With r2SCAN+rVV10, we obtain for monoclinic BrInPbSe₂ (space group P2₁/m, no. 11) a Br-site V_zz of 28.4 ×10²¹ V/m², a bromine electric field gradient (EFG) asymmetry parameter of 0.23, a modulus of the bromine nuclear quadrupole coupling e²Qq/h of 212 MHz and a highest nuclear quadrupole resonance frequency of bromine of 107 MHz.
With r2SCAN+rVV10, we obtain for Ta3WSeS7 (space group R3m) a bare plasma frequency ω_pl of 2.14 eV, an rms Fermi velocity ⟨v_F²⟩^(1/2) of 2.68 ×10⁵ m/s, a ρλ of 31.7 ×10⁻¹⁶ Ω m², a minimum plasma frequency of 0.51 eV, a highest plasma frequency ω_p in any direction of 2.60 eV and a ρλ product along the best axis of 21.6 ×10⁻¹⁶ Ω m².
With r2SCAN, we obtain for monoclinic AmCaMgNbO₆ (space group Pc, no. 7) an electron effective mass of 6.20 mₑ.
With r2SCAN+rVV10, we obtain for triclinic C₂₆H₂₄Cl₆N₂O₂Pt (space group P1̄, no. 2) an E above hull of 146 meV atom⁻¹, an E_coh of 4.93 eV/atom, a crystal density of 2.03 g/cm³ and a formation energy with SOC of -0.241 eV/atom.